Calculated properties

At the DFT (PBEsol) level, S at the (210)[001] Σ5 STGB of bcc W (1.11 solutes per nm² of boundary) (remark: the same calculation in r2SCAN missed its lab check) shows a lowest segregation energy E_seg,min with respect to the most stable solute site in bulk W (negative if bound) of -3.15 eV.